MACE-MPA-0 (machine-learned potential) gives Sc4CoPt2Pd (space group R-3m) a C44 of 40.10 GPa, an isotropic Poisson ratio (VRH) of 0.345, a polycrystalline P-wave velocity of 4.491 km/s, a shear sound speed (polycrystalline) of 2.182 km/s and a θD^el of 282.6 K.
DFT (r2SCAN) gives Cd2Hg2ZnSe5 (space group I-4m2) (remark: doubtful: the gap is so narrow that the bands may be inverted) a hole effective mass (harmonic mean over directions) of 0.096 m0.